First-principles data

With PBEsol, we obtain for burnt lime in P6₃/mmc (-0.75% biaxial strain in the (0001) plane) a static k value of 14. As measured, unstrained CaO (NaCl type, Fm-3m) has a static permittivity of 12.

Calculations on CoNiRh₈ in P2/m with HSE06 (remark: doubtful) yield a heat of formation of -0.1 eV/atom.